First-principles data

| crystal | space group | case | theory | result |
|---|---|---|---|---|
| Ta4N5 | I4/m | migration of the osmium interstitial | r2SCAN | q_Bader(Os) at the transition state 0.11 e; Os magnetic moment at the saddle point 0 μB; transition-state relaxation volume 18.7 Å3; shortest Os–N separation in the transition-state geometry 1.91 Å |
| IrSi | Pnma | migration of the osmium interstitial, axes b < a < c | r2SCAN | q_Bader(Os) at the transition state -0.77 e; Os magnetic moment at the saddle point 0 μB; transition-state relaxation volume 18.1 Å3; shortest Os–Si separation in the transition-state geometry 2.29 Å; shortest Os–Ir separation in the transition-state geometry 2.54 Å |
| NbC | Fm-3m | migration of the osmium interstitial | r2SCAN | osmium Bader net charge in the minimum-energy state 0.11 e; magnetic moment of Os in the lowest-energy state 0 μB; defect relaxation volume in the ground state 25.6 Å3; d_min(Os-C) in the lowest-energy configuration 1.97 Å; d_min(Os-Nb) in the lowest-energy configuration 2.23 Å |
| Ti2AlN | P63/mmc | Os on Al's site | r2SCAN | Bader charge on Os -3.10 e; μ(Os) 0 μB; V_rel -2.5 Å3; minimum Os-Ti distance 2.80 Å; minimum Os-Al distance 2.88 Å |
| Ta2C | P-3m1 | osmium on the tantalum site (Os_Ta) | r2SCAN | Bader charge on Os -0.56 e; μ(Os) 0 μB; V_rel -3.7 Å3; minimum Os-C distance 2.17 Å |
| IrO2 | P4_2/mnm | vacancy-assisted osmium migration, on Ir's site, paired with a vacancy of Ir | r2SCAN | q_Bader(Os) at the transition state 1.97 e; Os magnetic moment at the saddle point 0.81 μB; transition-state relaxation volume 3.7 Å3; shortest Os–O separation in the transition-state geometry 1.68 Å |